Calculations on SnPbSi2 (P3m1) with LAK yield an energy of mixing from SnSi3 and SnPb3 in the P3m1 structure of 201.2 meV/atom.